α-In₂Se₃-structured AlInSSe₂ monolayer ordered Se-Al-S-In-Se from its bottom face, reversed form, fourfold metal above, in the cell of the polar form with fourfold metal below / r²SCAN (remark: not checked against measurements) / theoretical energy gap: 1.85 eV